Simulation summary

one Sn atom on free-standing graphene with a trivacancy was studied in HSE06+rVV10 on r2SCAN+rVV10 geometries (remark: not checked against measurements; leaving the opening costs more), where its penetration barrier through the sheet from the landing site equals 0.61 eV.

Within HSE06+rVV10 on r2SCAN+rVV10 geometries, free-standing monolayer 1T-PtSe2 with one Pt vacancy and one adsorbed Fe atom (remark: not checked against measurements; may not be converged; the atom pulls one of the sheet's from its place; leaving the opening costs more) is found to have a penetration barrier from above, relative to the landing site of 4.00 eV and a bottom-to-top penetration barrier (Eb) from the as-landed adsorbed state of 0.86 eV.

Within r2SCAN+rVV10, one Ta atom on free-standing monolayer 1H-MoSe2 with one Se vacancy in the upper face (remark: not checked against measurements; the path crosses beside the opening; from below, a trap on the path costs more to leave; assumes that the spin changes freely) is found to have a penetration barrier from above, relative to the landing site of 4.16 eV and a bottom-to-top penetration barrier (Eb) from the as-landed adsorbed state of 0.03 eV.

Within rev-vdW-DF2 on r2SCAN+rVV10 geometries, single Sb atom on freestanding pristine monolayer InSe (remark: not checked against measurements; assumes that the spin changes freely) is found to have a penetration barrier through the sheet from the landing site of 0.94 eV.